First-principles data

CoNiCu4 (#156), (11-20) face, 3.7 Å slab | r²SCAN (remark: doubtful: it includes the strain energy of another functional's geometry) | surface energy σ 2.00 J m-2
Ag7In3 (#12), (100) face, 21.9 Å slab | r²SCAN | surface energy σ 0.80 J m-2
ThZrTiO6 (#8), (010) face, 7.8 Å slab | r²SCAN | surface energy σ 1.04 J m-2
W5Ag2 (C2/m), (110) surface, 8.7 Å film | SG4 (remark: doubtful: it includes the strain energy of another functional's geometry) | surface energy σ 2.98 J m-2